Task: estimate the DFT-PBE result for NbSe₄W in No. 65.
Answer: D(E) averaged from about 0.2 eV below to about 0.2 eV above E_F 0.740 states/eV per atom

Task: estimate the GFN1-xTB (tight binding) result for TiMoSe4 in P-6m2 (remark: doubtful: it relaxed to a cell whose proportions differ from the given one's by over 8%).
Answer: D(E) averaged from about 0.2 eV below to about 0.2 eV above E_F 0.290 states/eV per atom